Simulation summary

Ba2RuRhGe2 [P-4m2], Ni substituting for Rh, 1 in 4
functional: HSE06 hybrid DFT
remark: doubtful: it relaxed to a cell whose proportions differ from the given one's by over 8%
ΔE_sub: 1.15 eV

tetragonal AuBaSiZn2 [I4mm], (100) facet, 8.8 Å thick layer
functional: r2SCAN meta-GGA
work function φ: 3.46 eV

monoclinic CHf2N3Nb2 [P2/m], (110) facet, 5.3 Å thick layer
functional: r2SCAN meta-GGA
specific surface energy: 2.05 J/m^2

tetragonal Fe4Ti3Zr [P4/mmm], neutral zirconium antisite on the titanium site (site 2 of 3), supercell of 32 atoms
functional: DFT (PBEsol)
remark: doubtful
near-Fermi-level density of states (DOS, window half-width ≈ 0.4 eV): 0.563 states/eV per atom

YSc4O [Cmcm], Ta substituting for Y, 1 in 4
functional: r2SCAN meta-GGA
near-Fermi-level density of states (DOS, window half-width ≈ 0.4 eV): 0.968 states/eV per atom

monoclinic GaIn3S4 [Pm], neutral indium vacancy defect (site 1 of 3), 32-atom supercell, elemental reference states
functional: DFT (PBEsol)
formation energy: 3.58 eV

monoclinic CSi3Sn2 [Cm], (010) facet, 5.8 Å thick layer
functional: DFT (PBEsol)
near-Fermi-level density of states (DOS, window half-width ≈ 0.2 eV): 0.356 states/eV per atom

rhombohedral F6TaTl [R-3], cadmium incorporated on the thallium sublattice, 1-in-4 replacement
functional: DFT (PBEsol)
a: 6.052 angstrom
unit-cell edge length c: 16.46 angstrom
average distance from the impurity site to the 6 nearest atoms: 2.600 angstrom
ΔV_atom/V_atom: -4.677 %

monoclinic Hf3S9TeZr2 [Cm], 2D slab, 2-layer-thick film
functional: rev-vdW-DF2
remark: doubtful
E_vac − E_CBM: 5.30 eV

A15 AuTa3, yttrium incorporated on the gold sublattice, 1-in-8 replacement
functional: rev-vdW-DF2
near-Fermi-level density of states (DOS, window half-width ≈ 0.4 eV): 1.062 states/eV per atom

trigonal AlMn8Zr3 [P3m1], tantalum incorporated on the zirconium sublattice (next to 12 Mn and 4 Zr), 1-in-9 replacement
functional: PBEsol+DMFT
largest paramagnetic-state d-shell local moment at long times: 0.790 μ_B
largest unscreened (instantaneous) d-shell local moment: 2.178 μ_B

orthorhombic GaIn3N5Sc [Imm2], (100) facet, 3.4 Å thick layer
functional: DFT (PBEsol)
remark: doubtful: the cells may differ in a second way, such as a distortion that only some of them made, so their differences needn't come from the stated change
VBM depth below vacuum: 4.84 eV

orthorhombic AuIrLa3 [Cmcm], (110) facet, 11.9 Å thick layer
functional: HSE06 hybrid DFT
near-Fermi-level density of states (DOS, window half-width ≈ 0.2 eV): 0.751 states/eV per atom

PtSi, (100) film, about 8 Å thick, with Al for the outermost Si
functional: r2SCAN meta-GGA
work function φ: 4.37 eV

TiSiSb [P4/nmm]
functional: r2SCAN+D3(BJ)-ATM
near-Fermi-level density of states (DOS, window half-width ≈ 0.2 eV): 0.422 states/eV per atom

monoclinic Hf2S3Se [P2_1/m], 2D slab, 2-layer-thick film
functional: HISS
calculated smallest direct gap: 2.066 eV

ZrO2 [P42/nmc], Mo substituting for Zr, 1 in 8
functional: HSE06 hybrid DFT
calculated largest Eg near the Fermi energy: 3.475 eV
calculated HOMO-LUMO energy gap ΔEHL: 3.475 eV
total magnetization of the cell: 2 μ_B
maximum spin magnetic moment on a single atom: 1.704 μ_B
observed: undoped ZrO2 (tetragonal, P42/nmc): band gap = 5.8 eV

orthorhombic PbRh3 [Fmmm]
functional: PET-MAD-S 1.6 (machine-learned potential)
bulk modulus B: 188 GPa

hexagonal dinickel germanide (Ni2Ge) [P-62m], neutral germanium vacancy defect (site 1 of 2), supercell of 27 atoms
functional: r2SCAN meta-GGA
near-Fermi-level density of states (DOS, window half-width ≈ 0.4 eV): 0.714 states/eV per atom

orthorhombic In2SSe [Imm2]
functional: PET-OMAD-S+D3(BJ) (machine-learned potential)
remark: without LO-TO splitting
highest Γ-point phonon frequency: 293 cm⁻¹

tetragonal AgAl2Mn [P4/mmm], neutral manganese vacancy defect, 32-atom supercell, elemental reference states
functional: DFT (PBEsol)
formation energy: 0.95 eV

trigonal RuTa2 [P-3m1], platinum incorporated on the ruthenium sublattice, 1-in-12 replacement
functional: HSE06 hybrid DFT
ΔE_sub: 0.59 eV

trigonal AlMoNTi [P-3m1], neutral molybdenum vacancy defect, supercell of 32 atoms
functional: r2SCAN+SOC
near-Fermi-level density of states (DOS, window half-width ≈ 0.4 eV): 0.411 states/eV per atom

Ir4Co [I4/m], (110) surface, 12.6 Å film
functional: SCAN+rVV10
work function φ: 5.35 eV

CuBiO2 [C2/m], (010) surface, 7.2 Å film
functional: DFT (PBEsol)
specific surface energy: 0.28 J/m^2

orthorhombic O12Pb3SrTi4 [Amm2]
functional: HSE06 hybrid DFT
remark: doubtful: it relaxed to a cell whose proportions differ from the given one's by over 8%
calculated largest Eg near the Fermi energy: 3.506 eV
calculated HOMO-LUMO energy gap ΔEHL: 3.506 eV

tetragonal LaNiO4Sr [I4mm], (100) facet, 7.6 Å thick layer
functional: r2SCAN meta-GGA
specific surface energy: 1.21 J/m^2

rhombohedral BaMnO8S2 [R-3], chlorine incorporated on the oxygen sublattice (3-fold site), 1-in-32 replacement
functional: r2SCAN meta-GGA
remark: doubtful
total magnetization of the cell: 21 μ_B

cubic Ge4HfMn4Rh4Zr3 [P-43m]
functional: HSE06 hybrid DFT
calculated VBM–CBM gap: 0.94 eV

hexagonal Au2InSn3 [P-6m2], neutral gold vacancy defect (next to 2 Au and 6 Sn), supercell of 36 atoms
functional: HSE06 hybrid DFT
near-Fermi-level density of states (DOS, window half-width ≈ 0.4 eV): 0.406 states/eV per atom

tetragonal Al10As8BiP [P-4]
functional: r2SCAN+rVV10
remark: doubtful: it includes the strain energy of another functional's geometry
E_mix (ref. Al5As4Bi and Al5As4P, both I-4): 8.865 meV per atom

SrNi2Ga2 [Fddd], (001) surface, 9.4 Å film
functional: r2SCAN meta-GGA
mean nearest-neighbour distance: 2.474 angstrom
film thickness (nucleus to nucleus): 8.319 angstrom
shortest interatomic distance: 2.289 angstrom